pristine TiN(100), ordered monolayer of the alcohol C12H26O (R-OH → RO* + ½ H2, R = dodecyl), 3.2 molecules per nm², 2 per cell
functional: r²SCAN+rVV10 on rev-vdW-DF2 geometries
remark: not checked against measurements
reaction energy per molecule (from the uncoated surface and the gas, negative if favourable): -2.46 eV
work function of the uncoated surface: 2.79 eV

Ag(111) (clean surface), ordered monolayer of the alcohol C12H26O (R-OH → RO* + ½ H2, R = dodecyl), 5.56 molecules per nm², 2 per cell
functional: optB88-vdW on rev-vdW-DF2 geometries
remark: not checked against measurements
reaction energy per molecule (from the uncoated surface and the gas, negative if favourable): -1.16 eV

bare Ga2O3(010) in its β phase, ordered monolayer of the carboxylic acid C19H38O2 (R-COOH → RCOO* + H*, R = octadecyl, H* on a surface anion), 1.46 molecules per nm², 1 per cell
functional: BEEF-vdW on rev-vdW-DF2 geometries
remark: not checked against measurements; the uncoated surface has a lower, rebuilt form
reaction energy per molecule (from the uncoated surface and the gas, negative if favourable): -3.94 eV

pristine MgO(100), ordered monolayer of the phosphonic acid C12H27O3P (R-PO(OH)2 → RPO3H* + H*, R = dodecyl, H* on a surface anion), 3.25 molecules per nm², 2 per cell
functional: optB88-vdW on rev-vdW-DF2 geometries
remark: not checked against measurements
reaction energy per molecule (from the uncoated surface and the gas, negative if favourable): -3.63 eV

bare monoclinic ZrO2(001), ordered monolayer of the carboxylic acid C5H10O2 (R-COOH → RCOO* + H*, R = butyl, H* on a surface anion), 2.48 molecules per nm², 2 per cell
functional: BEEF-vdW on rev-vdW-DF2 geometries
remark: not checked against measurements; the surface may rebuild to a lower form; includes a rearrangement of the surface
reaction energy per molecule (from the uncoated surface and the gas, negative if favourable): -2.09 eV

Au(111) (clean surface), ordered monolayer of the carboxylic acid C8H8O2 (R-COOH → RCOO* + ½ H2, R = benzyl), 4.58 molecules per nm², 2 per cell
functional: BEEF-vdW on rev-vdW-DF2 geometries
remark: not checked against measurements; without the herringbone reconstruction
reaction energy per molecule (from the uncoated surface and the gas, negative if favourable): 0.32 eV
work function of the uncoated surface: 5.38 eV

Ir(111) (clean surface), ordered monolayer of the phosphonic acid C18H39O3P (R-PO(OH)2 → RPO3H* + ½ H2, R = octadecyl), 4.49 molecules per nm², 2 per cell
functional: optB88-vdW on rev-vdW-DF2 geometries
remark: not checked against measurements; a thicker slab probably binds a little more strongly; a proton has passed between the heads, so the equation gives their average form
reaction energy per molecule (from the uncoated surface and the gas, negative if favourable): -3.33 eV

unpassivated (0001) face of hexagonal La2O3, ordered monolayer of the thiol C4H10S (R-SH → RS* + H*, R = butyl, H* on a surface anion), 4.99 molecules per nm², 2 per cell
functional: rev-vdW-DF2
remark: not checked against measurements; includes a rearrangement of the surface
reaction energy per molecule (from the uncoated surface and the gas, negative if favourable): -1.18 eV
reaction energy per area (from the uncoated surface and the gas, negative if favourable): -5.9 eV/nm²

bare tetragonal SrTiO3(001), TiO2-ended, ordered monolayer of the thiol C4H10S (R-SH → RS* + H*, R = butyl, H* on a surface anion), 4.95 molecules per nm², 3 per cell
functional: BEEF-vdW on rev-vdW-DF2 geometries
remark: not checked against measurements; protons moved, so the layer isn't quite the equation's product
reaction energy per molecule (from the uncoated surface and the gas, negative if favourable): -0.98 eV

bare anatase TiO2(101), ordered monolayer of the carboxylic acid C12H22O2 (R-COOH → RCOO* + H*, R = undec-10-enyl, H* on a surface anion), 2.58 molecules per nm², 1 per cell
functional: r²SCAN+rVV10 on rev-vdW-DF2 geometries
remark: not checked against measurements
reaction energy per molecule (from the uncoated surface and the gas, negative if favourable): -2.22 eV

Ta-terminated (0001) face of θ-TaN, ordered monolayer of the carboxylic acid C11H5F17O2 (R-COOH → RCOO* + ½ H2, R = 1H,1H,2H,2H-perfluorodecyl), 3.36 molecules per nm², 1 per cell
functional: optB88-vdW on rev-vdW-DF2 geometries
remark: not checked against measurements; the uncoated surface has a lower, rebuilt form; a carboxylate has bent over, and binds through its carbon too
reaction energy per molecule (from the uncoated surface and the gas, negative if favourable): -4.65 eV

pristine NiAl(110), ordered monolayer of the phosphonic acid C12H27O3P (R-PO(OH)2 → RPO3* + H2, R = dodecyl), 3.46 molecules per nm², 2 per cell
functional: BEEF-vdW on rev-vdW-DF2 geometries
remark: not checked against measurements; the molecules pull a cation off the surface, and may etch it
reaction energy per molecule (from the uncoated surface and the gas, negative if favourable): -3.20 eV

bare wurtzite ZnO(10-10), ordered monolayer of the alcohol C10H5F17O (R-OH → RO* + H*, R = 1H,1H,2H,2H-perfluorodecyl, H* on a surface anion), 2.39 molecules per nm², 2 per cell
functional: rev-vdW-DF2
remark: not checked against measurements; protons moved, so the layer isn't quite the equation's product
reaction energy per molecule (from the uncoated surface and the gas, negative if favourable): -1.96 eV
reaction energy per area (from the uncoated surface and the gas, negative if favourable): -4.7 eV/nm²

hydroxylated alpha-Al2O3(1-102), 4.1 terminal OH nm⁻² and 4.1 bridging OH nm⁻², ordered monolayer of the aminosilane C14H16F17NSi (O-H* + R-SiMe2(NMe2) → O-SiMe2R* + HNMe2, R = 1H,1H,2H,2H-perfluorodecyl), 2.74 molecules per nm², 2 per cell
functional: BEEF-vdW on rev-vdW-DF2 geometries
remark: not checked against measurements
reaction energy per molecule (from the uncoated surface and the gas, negative if favourable): -1.43 eV

bare Ti(0001), ordered monolayer of the amine C18H39N (R-NH2 → RNH2*, R = octadecyl), 3.85 molecules per nm², 2 per cell
functional: BEEF-vdW on rev-vdW-DF2 geometries
remark: not checked against measurements; r2SCAN+rVV10's magnetism here may be an artefact; without spin, though the layer may be magnetic
reaction energy per molecule (from the uncoated surface and the gas, negative if favourable): -1.99 eV

Pt(111) (clean surface), ordered monolayer of C6H6O (R-OH → RO* + ½ H2, R = phenyl), 3.75 molecules per nm², 1 per cell
functional: r²SCAN+rVV10 on rev-vdW-DF2 geometries
remark: not checked against measurements
reaction energy per molecule (from the uncoated surface and the gas, negative if favourable): -0.49 eV
work function of the uncoated surface: 5.85 eV

Ge(111):H (1 H per topmost Ge), ordered monolayer of the alkyne C10H18 (Ge-H* + R-C≡CH → Ge-CH=CHR*, R = octyl), 4.81 molecules per nm², 2 per cell
functional: rev-vdW-DF2
remark: not checked against measurements
reaction energy per molecule (from the uncoated surface and the gas, negative if favourable): -2.56 eV
reaction energy per area (from the uncoated surface and the gas, negative if favourable): -12.3 eV/nm²

4H-SiC(0001), with one OH on each top Si atom, ordered monolayer of the silanetriol C6H8O3Si (O-H* + R-Si(OH)3 → O-Si(OH)2R* + H2O, R = phenyl), 4.07 molecules per nm², 2 per cell
functional: BEEF-vdW on rev-vdW-DF2 geometries
remark: not checked against measurements; on the hexagonally stacked one of this polytype's two terraces; the silanes aren't cross-linked
reaction energy per molecule (from the uncoated surface and the gas, negative if favourable): 0.29 eV

bare Mo2N(001) in its β phase, ordered monolayer of the carboxylic acid C19H38O2 (R-COOH → RCOO* + ½ H2, R = octadecyl), 3.69 molecules per nm², 2 per cell
functional: rev-vdW-DF2
remark: not checked against measurements; r2SCAN+rVV10's magnetism here may be an artefact; the uncoated surface has a lower, rebuilt form
reaction energy per molecule (from the uncoated surface and the gas, negative if favourable): -3.78 eV
reaction energy per area (from the uncoated surface and the gas, negative if favourable): -13.9 eV/nm²

Cu(100) (clean surface), ordered monolayer of the alcohol C10H5F17O (R-OH → RO* + ½ H2, R = 1H,1H,2H,2H-perfluorodecyl), 3.16 molecules per nm², 1 per cell
functional: r²SCAN+rVV10 on rev-vdW-DF2 geometries
remark: not checked against measurements
reaction energy per molecule (from the uncoated surface and the gas, negative if favourable): -1.43 eV
work function of the uncoated surface: 4.66 eV

hydroxylated rutile SnO2(110), with 4.7 terminal OH and 4.7 bridging OH per nm², ordered monolayer of the silanetriol C8H20O3Si (O-H* + R-Si(OH)3 → O-Si(OH)2R* + H2O, R = octyl), 4.66 molecules per nm², 2 per cell
functional: BEEF-vdW on rev-vdW-DF2 geometries
remark: not checked against measurements; sensitive to the slab's thickness; the silanes aren't cross-linked
reaction energy per molecule (from the uncoated surface and the gas, negative if favourable): -0.24 eV

β-Si3N4(0001) surface with 6.0 OH/nm² and 6.0 NH/nm², ordered monolayer of the silanetriol C11H24O3Si (O-H* + R-Si(OH)3 → O-Si(OH)2R* + H2O, R = undec-10-enyl), 2 molecules per nm², 1 per cell
functional: optB88-vdW on rev-vdW-DF2 geometries
remark: not checked against measurements; the silanes aren't cross-linked; the uncoated surface has a lower, rebuilt form
reaction energy per molecule (from the uncoated surface and the gas, negative if favourable): -1.86 eV

Ru(0001) (clean surface), ordered monolayer of the carboxylic acid C7H5F9O2 (R-COOH → RCOO* + ½ H2, R = 1H,1H,2H,2H-perfluorohexyl), 2.65 molecules per nm², 1 per cell
functional: rev-vdW-DF2
remark: not checked against measurements
reaction energy per molecule (from the uncoated surface and the gas, negative if favourable): -1.70 eV
reaction energy per area (from the uncoated surface and the gas, negative if favourable): -4.5 eV/nm²
work function of the uncoated surface: 5.35 eV

bare GaN(10-10), ordered monolayer of C6H6O (R-OH → RO* + H*, R = phenyl, H* on a surface anion), 2.43 molecules per nm², 2 per cell
functional: optB88-vdW on rev-vdW-DF2 geometries
remark: not checked against measurements
reaction energy per molecule (from the uncoated surface and the gas, negative if favourable): -3.32 eV

bare Rh(111), ordered monolayer of the phosphonic acid C6H7O3P (R-PO(OH)2 → RPO3* + H2, R = phenyl), 4.6 molecules per nm², 2 per cell
functional: rev-vdW-DF2
remark: not checked against measurements
reaction energy per molecule (from the uncoated surface and the gas, negative if favourable): -1.13 eV
reaction energy per area (from the uncoated surface and the gas, negative if favourable): -5.2 eV/nm²
work function of the uncoated surface: 5.46 eV

bare RuAl(110), ordered monolayer of the carboxylic acid C11H5F17O2 (R-COOH → RCOO* + ½ H2, R = 1H,1H,2H,2H-perfluorodecyl), 2.66 molecules per nm², 1 per cell
functional: rev-vdW-DF2
remark: not checked against measurements; r2SCAN+rVV10's magnetism here may be an artefact
reaction energy per molecule (from the uncoated surface and the gas, negative if favourable): -2.02 eV
reaction energy per area (from the uncoated surface and the gas, negative if favourable): -5.4 eV/nm²
work function of the uncoated surface: 4.94 eV

Co(0001) (clean surface), ordered monolayer of the phosphonic acid C12H24F3O3P (R-PO(OH)2 → RPO3H* + ½ H2, R = 12,12,12-trifluorododecyl), 3.81 molecules per nm², 1 per cell
functional: r²SCAN+rVV10 on rev-vdW-DF2 geometries
remark: not checked against measurements
reaction energy per molecule (from the uncoated surface and the gas, negative if favourable): -2.85 eV
work function of the uncoated surface: 5.12 eV

bare Pd(111), ordered monolayer of the carboxylic acid C5H10O2 (R-COOH → RCOO* + ½ H2, R = butyl), 5.09 molecules per nm², 1 per cell
functional: r²SCAN+rVV10 on rev-vdW-DF2 geometries
remark: not checked against measurements; r2SCAN+rVV10's magnetism here may be an artefact
reaction energy per molecule (from the uncoated surface and the gas, negative if favourable): -0.69 eV
work function of the uncoated surface: 5.34 eV

Re(0001) (clean surface), ordered monolayer of the amine C18H39N (R-NH2 → RNH2*, R = octadecyl), 5.08 molecules per nm², 1 per cell
functional: rev-vdW-DF2
remark: not checked against measurements
reaction energy per molecule (from the uncoated surface and the gas, negative if favourable): -2.27 eV
reaction energy per area (from the uncoated surface and the gas, negative if favourable): -11.5 eV/nm²
work function of the uncoated surface: 5.24 eV

Si(110), with one H on each top Si atom, ordered monolayer of the alkene C12H7F17 (Si-H* + R-CH=CH2 → Si-CH2CH2R*, R = 1H,1H,2H,2H-perfluorodecyl), 2.39 molecules per nm², 1 per cell
functional: rev-vdW-DF2
remark: not checked against measurements
reaction energy per molecule (from the uncoated surface and the gas, negative if favourable): -2.05 eV
reaction energy per area (from the uncoated surface and the gas, negative if favourable): -4.9 eV/nm²

W(110) (clean surface), ordered monolayer of the carboxylic acid C13H23F3O2 (R-COOH → RCOO* + ½ H2, R = 12,12,12-trifluorododecyl), 4.72 molecules per nm², 1 per cell
functional: r²SCAN+rVV10 on rev-vdW-DF2 geometries
remark: not checked against measurements; a carboxylate has bent over, and binds through its carbon too
reaction energy per molecule (from the uncoated surface and the gas, negative if favourable): -3.38 eV